- monoclinic KCsO2Cl (space group Cm, No. 8), using the CsRbO2Cl cell parameters: r2SCAN (remark: without LO-TO splitting) highest Γ-point phonon frequency 1193 cm-1
- ScPtAs (space group F-43m): LDA (remark: without LO-TO splitting) highest Γ-point phonon frequency 250 cm-1
- hexagonal mercury phosphide (HgP2) (space group P63/mmc, No. 194): MACE-MPA-0 (machine-learned potential) (remark: doubtful: it relaxed to a cell whose proportions differ from the given one's by over 8%; without LO-TO splitting) highest Γ-point phonon frequency 389 cm-1
- tetragonal intermetallic WCo3Al2 (space group P4/mmm, No. 123), -0.75% equibiaxial strain in (001): HSE06 (remark: without LO-TO splitting) highest Γ-point phonon frequency 434 cm-1
- rhombohedral zinc germanide (Zn3Ge5) (space group R-3m, No. 166): MACE-MPA-0 (machine-learned potential) (remark: doubtful: it relaxed to a cell whose proportions differ from the given one's by over 8%; without LO-TO splitting) highest Γ-point phonon frequency 159 cm-1
- tetragonal magnesium tantalum nitride (MgTaN2) (space group I41/amd, No. 141): HSE06 (remark: without LO-TO splitting) highest Γ-point phonon frequency 602 cm-1
- tetragonal cesium rubidium calcium antimonide (CsRbCa2Sb2) (space group P4mm, No. 99): PBEsol (remark: without LO-TO splitting) highest Γ-point phonon frequency 194 cm-1
- tetragonal vanadium fluoride (VF5) (space group P4/n, No. 85), at a pressure of 3 GPa: SevenNet-l3i5+D3(BJ) (machine-learned potential) (remark: doubtful: it relaxed to a cell whose proportions differ from the given one's by over 8%; without LO-TO splitting) highest Γ-point phonon frequency 777 cm-1
- orthorhombic intermetallic PdRh2 (space group Immm, No. 71): PBEsol (remark: without LO-TO splitting) highest Γ-point phonon frequency 213 cm-1
- CrB-type YSi: r2SCAN (remark: without LO-TO splitting) highest Γ-point phonon frequency 337 cm-1
- trigonal In4NPAs2 (space group P3m1, No. 156), -1.5% equibiaxial strain in (10-10): SevenNet-0 (machine-learned potential) (remark: without LO-TO splitting) highest Γ-point phonon frequency 471 cm-1
- K3LuBr6 (space group C2/m): MACE-MPA-0+D3(BJ) (machine-learned potential) (remark: without LO-TO splitting) highest Γ-point phonon frequency 172 cm-1
- MgCdHg2Te4 (space group P3m1): PET-OMAD-S+D3(BJ) (machine-learned potential) (remark: without LO-TO splitting) highest Γ-point phonon frequency 265 cm-1
- TiNi5 (space group Cmmm): EAM (force field) (remark: without LO-TO splitting) highest Γ-point phonon frequency 342 cm-1
- monoclinic magnesium cadmium iodide (Mg2CdI6) (space group C2/m, No. 12): HSE06+D3 (remark: without LO-TO splitting) highest Γ-point phonon frequency 244 cm-1
- α-SnS (space group Pnma), -2.25% uniaxial strain along [010]: LDA (remark: doubtful: it relaxed to a cell whose proportions differ from the given one's by over 8%; without LO-TO splitting) highest Γ-point phonon frequency 272 cm-1
- Zn2Al (space group Cmmm), on the lattice of Ag2Al: PET-MAD-S 1.6 (machine-learned potential) (remark: without LO-TO splitting) highest Γ-point phonon frequency 217 cm-1
- tetragonal intermetallic CuAg8 (space group I4/mmm, No. 139): EAM (force field) (remark: without LO-TO splitting) highest Γ-point phonon frequency 162 cm-1
- orthorhombic lanthanum aluminum silicide (La2AlSi) (space group Amm2, No. 38): PBEsol (remark: without LO-TO splitting) highest Γ-point phonon frequency 342 cm-1
- tetragonal intermetallic La6InAgZn4 (space group I4/mmm, No. 139): HSE06 (remark: without LO-TO splitting) highest Γ-point phonon frequency 132 cm-1
- monoclinic Ca4PCl5 (space group C2/m, No. 12), +1% strain applied along the [100] axis: r2SCAN (remark: without LO-TO splitting) highest Γ-point phonon frequency 297 cm-1
- cubic titanium copper silicide (TiCu2Si) (space group F-43m, No. 216): HSE06 (remark: without LO-TO splitting) highest Γ-point phonon frequency 311 cm-1
- orthorhombic tungsten niobium silicide (W2NbSi6) (space group Fmmm, No. 69): PBEsol (remark: without LO-TO splitting) highest Γ-point phonon frequency 417 cm-1
- orthorhombic zirconium molybdenum carbide (ZrMo2C) (space group Cmmm, No. 65): PBEsol (remark: without LO-TO splitting) highest Γ-point phonon frequency 677 cm-1